Computed values

With r2SCAN+rVV10, we obtain for HCl adsorbed on bare Ag(111) (coverage 0.87 per nm², intact) a closest-contact distance between adsorbate Cl and surface Ag atoms not bonded to each other of 3.20 Å and a maximum adsorption-induced Cl–H bond length change of 0.018 Å.